Calculated properties

| Crystal | Space group | Theory | Remark | Formation energy per atom [eV per atom] | measured |
|---|---|---|---|---|---|
| rhombohedral Bi$_{2}$Se$_{3}$ (bismuth(III) selenide) | R$\bar{3}$m, #166 | WC | doubtful: it includes the strain energy of another functional's geometry | 0.01 | formation enthalpy -140.2 kJ/mol (298 K) |
| trigonal Pb$_{5}$Ge$_{11}$ | P3m1, #156 | PET-OMat-S (machine-learned potential) | - | 0.22 | - |